Simulation summary

Within HSE06, the Mn_Ga defect in ordered Ga0.125Al0.875N (space group Cm, #8) (ordered phase of the alloy) (remark: this method missed its lab check) is found to have a highest stable charge state of 2 e and a lowest charge state that is stable of -1 e. The etch step (*NH)2(*O)Si(OH) + HF(g) → (*NH)2(*O)SiF + H2O(g) (HF replacing OH) on amorphous Si2N2O with 1.7 NH2, 3.4 OH and 3.4 NH per nm² (at the Si that starts bonded to O at 1.62, O at 1.66, N at 1.70 and N at 1.73 Å, whose 1.62 Å bond breaks, 1.18 nm² cell) was studied in transition-state theory on RPBE//r2SCAN+rVV10 (remark: r2SCAN+rVV10 missed its lab check on barriers; its edge-sharing tetrahedra may be unusually reactive; one patch of a glass that a learned potential made; one site of one small amorphous model; the surface is metastable, as it has a lower form), where its base-10 logarithm of the first-order rate constant in s⁻¹ for reaction of the adsorbed reactant at 25 °C equals -14.5, its base-10 logarithm of the first-order rate constant in s⁻¹ for reaction of the adsorbed reactant at 250 °C equals -2.9 and its base-10 logarithm of the first-order rate constant in s⁻¹ for reaction of the adsorbed reactant at 600 °C equals 3.2. Within PBEsol on HSE06 geometries, the Ti_La defect in hexagonal lanthanum oxide (charge +2, spin 1/2, about Cs symmetry, nucleus: Ti with 4 O at 1.82 to 1.84 Å, part of the defect, 3.32 Å from the atom with the most spin) is found to have a site spin magnetisation (Voronoi-cell integration) of -0.005 electrons. Within r²SCAN, a Zn atom (bonded to 4 O; 3.63 Å from the defect) at interstitial H (charge -1; as a hydroxyl; nearest metals Zn at 2.5 Å, In at 2.8 Å, In at 3.0 Å, In at 3.1 Å and Zn at 3.2 Å) in amorphous oxide with a metal composition of In:Ga:Zn = 2:1:2 (remark: not checked against measurements; a learned potential made the glass; metals trap two of the electrons, and in HSE06 such forms are almost never as stable as charge +1; without the cell's charged background, about 0.2 eV higher per unit of positive charge; with the core hole its sign may differ) is found to have an initial-state ΔBE(Zn 1s) vs. the Zn mean in the defect-free film of -0.08 eV and an initial-state zinc 1s core-electron binding energy minus that of the same atom without the defect of -0.05 eV. nitrogen in-diffusion at Ru(10-11) (initial state: most stable subsurface site down to 2.15 Å, final state: most stable site 2.15–4.3 Å deep, moving atom: the most weakly adsorbed of 3 N per cell (4.5 nm⁻²), others remain adsorbed) was studied in r2SCAN+rVV10 on rescaled rev-vdW-DF2 geometries (remark: not checked against measurements; not the effective barrier, as the route passes a lower minimum that would trap the atom), where its ETS − EIS without zero-point energy equals 1.94 eV. The etch step (*O)2SiF2 + Cl(g) → (*O)SiClF2 + *O• (Cl• breaking the Si-O back bond, from the Si side; once the site has reacted with 1 HF) on α-cristobalite SiO2(101) with 4.9 F atoms per nm² (1.63 nm^2 surface supercell) was studied in RPBE//r2SCAN+rVV10 (remark: r2SCAN+rVV10 missed its lab check on barriers; semilocal DFT tends to lower or remove radicals' barriers), where its intrinsic barrier from the adsorbed state equals 1.11 eV, its energy barrier for the back reaction equals 0.40 eV and its overall activation energy, taken as the largest climb from any state to a later one equals 1.24 eV. Within r2SCAN+rVV10//rev-vdW-DF2, the elementary step SiH2OC(CF3)(CHC(CF3)(O))* → SiHOC(CF3)(CHC(CF3)(O))* + H* over the Ir(100) slab (remark: not checked against measurements) is found to have a reaction energy with each species adsorbed separately of -1.34 eV. CH3CH(CH)NCHCNC(CH3)CH3/CoSi2(110) with mixed Co/Si termination was studied in optB88-vdW//rev-vdW-DF2 (remark: the same calculation in rev-vdW-DF2 missed its lab check), where its E_f [CH4(g)/NH3(g)/H2(g) reference] equals 7.04 eV. AlH(CH3) on CH3-covered, Al-terminated RuAl(100) (CH3 coverage 6.5 nm⁻²) (cell cross-section 1.07 nm^2) was studied in rev-vdW-DF2, where its q_Bader(ads) equals 0.30 e, its change in work function due to adsorption equals -0.19 eV and its highest-frequency harmonic mode of the adsorbate equals 3053 cm^-1. Within ωB97X-D3(BJ), gaseous PdH(hfac)⁻ (doublet, anion of: (hexafluoroacetylacetonato)hydridopalladium) is found to have a Pd–H interatomic distance (central atom to ligand) of 1.594 Å, a shortest distance from the central palladium atom to a ligand oxygen atom of 2.216 Å, a longest Pd–O distance from the central atom to a ligand of 2.399 Å, a minimum H-Pd-O angle of 105 °, a maximum H–Pd–O valence angle of 174 ° and an O–Pd–O angle of 82 °. Within ωB97X-D3(BJ), gaseous SbCl2(NEtMe)⁻ (doublet, anion of: dichloro(ethylmethylamido)antimony) is found to have an E_ZPE of 3.043 eV. Ga on Zn's site in zinc-blende ZnSe (space group F-43m) (charge +1, no free-carrier scattering) was studied in PBEsol (partly with r2SCAN force constants) + T-matrix and Boltzmann transport (remark: the same calculation in r2SCAN missed its lab check on dopants that give free carriers; the defect's scattering is probably a little low), where its defect density required to reduce the lattice thermal conductivity by 10% at 300 K equals 2.3e+20 per cm³. V_Se+Cl near the a-HfO2/1L-WSe2 interface (located in the single layer of WSe2, 1.6 Å off interface #1) was studied in HSE06+D3(BJ) (remark: one site in one model; its depth differs with its charge; this method missed its lab check), where its isotropic W-183 hyperfine coupling constant of the atom with the largest spin density, charge state -2 equals -12.7 MHz. Within r2SCAN+rVV10, a surface Ga atom (bonded to 3 N, and to Cl of the adsorbate; level with the adsorbate-free surface's top heavy atom; one of 2 alike) beside intact adsorbed HfCl4 on clean GaN(10-10) (surface concentration Γ = 1.01 nm⁻²) is found to have a minimum Ga–N bond length of 1.83 Å, a maximum Ga–N bond length of 1.95 Å and a Ga(surface)-Cl(adsorbate) bond distance of 2.44 Å. Within RPBE//rev-vdW-DF2, the reaction AlH2(N(CH3)3)* → AlH(N(CH3)3)* + H* on Al/Cu-terminated η2-CuAl(001) (axes b < c < a) is found to have an Ea from the adsorbed reactant of 0.62 eV. B_Si–Sc_Si in 4H-silicon carbide (4H polytype, charge -1, Cs symmetry, local vibrational mode: the 3rd highest of 4, in a phonon gap) was studied in r²SCAN (remark: its lab check passed, but had no case like this), where its isotopic shift Δν in the harmonic approximation (¹⁰B relative to ¹¹B at the B atom of the defect) equals 6.8 cm^-1. Within HSE06, the Fe_B defect in boron nitride (BN) (space group F-43m, #216) (0 charge state, S = 5/2, nearly tetrahedral (Td) symmetry) is found to have a total boron spin population of 0.16 electrons, a total iron spin population of 3.94 electrons and a total nitrogen spin population of 0.90 electrons. a bilayer of GaSe-type GaInS2 (S-Ga-In-S from the bottom) in AbbA CaaC stacking (registry given bottom first, anions in caps) was studied in rev-vdW-DF2 with spin-orbit coupling (remark: not checked against measurements), where its valence band maximum with respect to the top-side vacuum level, at 0.21 of the Γ→K distance equals -6.538 eV, its fraction of the VBM state localized on layer 1 from the bottom equals 29 %, its fraction of the VBM state localized on layer 2 from the bottom equals 71 %, its EC(Γ) − E_vac,top equals -5.213 eV, its proportion of the conduction-band-edge state localised in layer 1 from the bottom equals 75 % and its proportion of the conduction-band-edge state localised in layer 2 from the bottom equals 25 %. Al(CH3O)Cl* → Al(CH3O)* + Cl* on the Al-terminated D0₂₃ ZrAl3(110) surface was studied in harmonic transition-state theory on r2SCAN+rVV10//rev-vdW-DF2 (remark: the same calculation in rev-vdW-DF2 missed its lab check on barriers), where its base-10 logarithm of the forward reaction rate constant in s⁻¹ at 200 °C equals 4.2, its base-10 logarithm of the forward reaction rate constant in s⁻¹ at 300 °C equals 5.6, its base-10 logarithm of the forward reaction rate constant in s⁻¹ at 400 °C equals 6.6 and its log10(k_rev/s⁻¹) at 300 °C, per site at unit coverages equals 10.3. Within DD-r2SCAN + one-dimensional multiphonon theory with HSE06 coupling, B on C's site next to a vacancy of C in C (space group Fd-3m) (net spin 0 μB at charge +1 and 1 μB at charge 0) (remark: other routes probably dominate; such values missed their lab check badly, and real capture can be far faster) is found to have a direct NMP hole capture cross section, 300 K, charge state 0 of 5.5e-19 cm². a 3-atom Ta cluster on bare Ge(100), with buckled dimers (p(2×2)) (lowest form found, including any reaction with the surface) was studied in PBEsol (remark: the same calculation in r2SCAN+rVV10 missed its lab check; may include a change of the surface itself; an atom lies within the surface; the lowest form lies wholly beneath the top layer; it reacts with the surface, and a lower structure may well be missing), where its cluster binding energy per atom vs. separated adatoms on the surface (positive = bound) equals 0.02 eV. A Ga atom (bonded to 3 C, and to O of the surface) of intact adsorbed GaEt3 on non-crystalline Al2O3 carrying 7.2 fluorine atoms per nm² of surface (surface concentration Γ = 0.90 nm⁻²) was studied in PBEsol ΔSCF on r2SCAN+rVV10 geometries (remark: its lab check passed, but had no case like this; one small patch, and a learned potential made the glass; the surface is metastable, as it has a lower form; its calibration, in a metal, may not carry over; a bond of the surface opens), where its Ga 2p3/2 BE (vs. E_vac of the adsorbate-free surface, one-point calibration to experiment) equals 1123.67 eV. Within PBEsol, zirconium (Zr) (space group P6_3/mmc, #194) (under uniaxial tension along [2-1-10], all other stress components relaxed) (remark: the same calculation in r2SCAN missed its lab check) is found to have a tensile σ_ideal (first true-stress peak) of 2.62 GPa. a 2-atom W cluster on bare β-Si3N4(0001) (lowest form found, unreacted with the surface) was studied in rev-vdW-DF2 (remark: the same calculation in r2SCAN+rVV10 missed its lab check; an atom lies within the surface; the intact adatom is only metastable; rests on an intact structure that is metastable against reacting with the surface; the surface is metastable, as it has a lower form), where its cluster binding energy per atom vs. separated adatoms on the surface (positive = bound) equals 0.23 eV and its detachment energy of one atom to an isolated adatom equals 0.46 eV.